First-principles data

NaAgBeSiS4 [Pc], P on S's site | the study of a defect (r2SCAN, against HSE06's band edges) | defect's formation energy in mid-gap, under the growth that favours it 1.63 eV
AlPoI [Pnma], Be on Al's site | the study of a defect (r2SCAN+rVV10, against HSE06's band edges, with one trapped carrier's self-interaction removed) | defect's formation energy in mid-gap, under the growth that favours it 0.58 eV | peak energy of the acceptor's emission 1.63 eV
tetragonal LiCuZn4In2Te8 [P-42m], H_i center | the study of a defect (r2SCAN+rVV10, against HSE06's band edges) | defect's formation energy in mid-gap, under the growth that favours it 2.00 eV
AgMgAlS3 [Cc], P on S's site | the study of a defect (r2SCAN+rVV10, against HSE06's band edges, with one trapped carrier's self-interaction removed) | defect's formation energy in mid-gap, under the growth that favours it 1.46 eV | peak energy of the acceptor's emission 1.74 eV | defect's classical barrier to capture 2.38 eV
Ge2TeI2 [R-3m], interstitial H | the study of a defect (r2SCAN+rVV10, against HSE06's band edges) | defect's formation energy in mid-gap, under the growth that favours it 1.27 eV
cubic TiPtSi (titanium platinum silicide) [F-43m], H_i center | the study of a defect (r2SCAN+rVV10, against HSE06's band edges) | defect's formation energy in mid-gap, under the growth that favours it 1.81 eV
chalcopyrite MgSnSb2, Al_Sn center | the study of a defect (r2SCAN+rVV10, against HSE06's band edges) | defect's formation energy in mid-gap, under the growth that favours it 0.22 eV
Tl2U2O7 [Imma], N on O's site | the study of a defect (r2SCAN, against HSE06's band edges) | defect's formation energy in mid-gap, under the growth that favours it 3.80 eV